First-principles data

1. cyclo[CH2CH2CH2CH2CH2CH]_ads → cyclo[CH2CH2CH2CH2CHCH]_ads + H_ads at the molybdenum (111) surface: r2SCAN+rVV10//rev-vdW-DF2 (remark: the same calculation in rev-vdW-DF2 missed its lab check) activation energy from the adsorbed reactant 0.45 eV
2. reaction Ru(cymene)(tmm)* → Ru(cyclo[C(C(CH3)2)CHCHC(CH3)CHCH])(tmm)* + H* on Ru(0001) precovered with 5.0 H per nm², 1.59 nm² cell, cymene: p-cymene, tmm: trimethylenemethane: rev-vdW-DF2 (remark: this method missed its lab check on clean surfaces' barriers; the search may have missed a lower arrangement of the layer) activation energy from the adsorbed reactant 0.18 eV, ΔEa,app (covered − clean), with gas-phase reference states 0.14 eV